Computed values

compound  case  method  remark  result
surface reaction NH$_3$* → NH$_2$* + H* over Ru(0001) in the presence of 2.5 adsorbed acac groups per nm²  1.59 nm² cell, acac: acetylacetonate  harmonic transition-state theory on RPBE//rev-vdW-DF2  the barrier may be too high, as the path starts above the reactants' lowest state  200 °C forward rate constant, log10(k/s⁻¹) -5.5; 300 °C forward rate constant, log10(k/s⁻¹) -2.1; 400 °C forward rate constant, log10(k/s⁻¹) 0.3; log₁₀(k_−1/s⁻¹), reverse step, per site with θ = 1 for each reacting adsorbate, T = 300 °C -2.2; log₁₀ of the reaction probability per gas-surface collision at 300 °C, without blocking by the layer -13.0
the reaction CH3NC(CH3)(O)NCH3* → Me-amd* + O* on Rh(111)  Me-amd: N,N'-dimethylacetamidinate  harmonic transition-state theory on rev-vdW-DF2  this method missed its lab check on barriers  200 °C forward rate constant, log10(k/s⁻¹) 8.5; 300 °C forward rate constant, log10(k/s⁻¹) 9.4; 400 °C forward rate constant, log10(k/s⁻¹) 10.0; log₁₀(k_−1/s⁻¹), reverse step, per site with θ = 1 for each reacting adsorbate, T = 300 °C -1.0
aqueous-phase scission of the gallium–oxygen bond in Ga(OH)$_2$(H$_2$O)-OGa(OH)$_2$(H$_2$O) (a molecular model for Ga$_2$O$_3$) by the OH⁻ ion  hydrolysis reaction, 3 additional explicit waters, etchant concentration 1 mol/L  PBE0-D3(BJ)/SMD//B3LYP-D4  this method missed its lab check; the metal has fewer neighbors than in many solids, so may react far more easily than its film; the metal may hold too few waters; ωB97M-V's barriers on metals are below measured ones; forms with a further bridge, which can be much lower, were left out  ΔG‡ at 25 °C (maximum rise in G from the reactants or any prior minimum) 30.5 kJ/mol; log10 of the per-bond transition state theory rate in s⁻¹ at 25 °C in 1 M etchant 7.4
non-crystalline In–Ga–Zn oxide with [In]:[Ga]:[Zn] = 1:1:2  O atom (bonded to 1 In and 3 Zn; 3.57 Å from the defect) at an O vacancy (charge 0; the missing O was bonded to 1 In, 1 Ga and 2 Zn; nearest metals Ga at 1.7 Å, Zn at 1.7 Å, In at 1.8 Å, Zn at 2.3 Å and In at 3.4 Å)  r2SCAN  not checked against measurements; a learned potential made the glass; with the core hole its sign may differ  initial-state O 1s core-level binding energy shift relative to the O average in the defect-free film -0.12 eV; O 1s binding energy shift in the initial-state approximation, relative to the same atom without the defect 0.07 eV